DFT results

r²SCAN+rVV10 predicts that a Cr₃C₂(001) (Pnma)/AlSb(100) (F4̄3m) stack (remark: this method failed a lab check: work of separation) has a work per unit area to separate the interface into two free surfaces of 2.25 J m⁻².
HSE06 predicts that interfacial antimony impurity on silicon lattice sites, epitaxial NiSi₂(111) on Si(111), type B (1.95×10¹⁴ per cm²) (remark: a nearly equal site gives another shift; a lone dopant may differ; an idealized interface; the same calculation in r2SCAN failed its lab check) has a ΔE vs. main interface site (Si site, Si interior) of 0.77 eV, a relative energy (Si site in the 3rd Si atomic layer vs. main interface site) of 0.38 eV, an energy with respect to the main interfacial site when replacing Si in the first atomic layer of silicon of 0.13 eV, an energy difference ΔE for Si-site substitution in the first NiSi₂ atomic layer, measured from the main interface site of 0.00 eV and a substitutional impurity energy on the silicon site in the bulk region of NiSi₂, referenced to the principal interface site of 1.42 eV.
r²SCAN+rVV10 gives Cu(001) on a RuO₂(100) (rutile type) substrate a reversible work per unit area to separate the interface into two free surfaces of 1.96 J m⁻², a work of adhesion W_ad (at most 2γ_metal) of 1.96 J m⁻², a Young–Dupré contact angle of 92 degrees and an interlayer distance at the interface of 1.47 Å.
r2SCAN gives In substituting for Ge or Si at the NiSi₀.₅Ge₀.₅(101̄)/Si₀.₅Ge₀.₅(111) interface (1.88×10¹⁴ per cm²) (remark: an idealized interface; this method failed its lab check) a ΔE (substituting for Ge in NiSi₀.₅Ge₀.₅ atomic layer 2, relative to the main interface site) of 0.18 eV and a substitutional impurity energy on the germanium site in the bulk region of NiSi₀.₅Ge₀.₅, referenced to the principal interface site of 0.65 eV.
r²SCAN+rVV10 predicts that a TiAl₃(112) (I4/mmm)/CuAlO₂(112̄0) (R3̄m) stack has a minimum atom–atom distance between film and substrate of 1.91 Å and an interface dipole potential step ΔV of 0.57 eV.
r²SCAN+rVV10 predicts that an In(101) (I4/mmm)/Ti₂AlC(0001) (P6₃/mmc) stack has a work per unit area to separate the interface into two free surfaces of 3.01 J m⁻², a minimum atom–atom distance between film and substrate of 2.87 Å and a Φ(In) − Φ(Ti₂AlC) of -0.82 eV.
r²SCAN+rVV10 with HSE06 band edges gives I4/mmm Ba4As2O(110) on Cmce LaOS(110) a valence band lineup (Ba₄As₂O measured from LaOS) of 1.32 eV and a conduction band lineup (Ba₄As₂O measured from LaOS) of -0.06 eV.
r²SCAN+rVV10 predicts that R-3m Bi(01-15) on Fm-3m CaTe(100) (remark: this method failed a lab check: work of separation) has a work per unit area to separate the interface into two free surfaces of 0.34 J m⁻².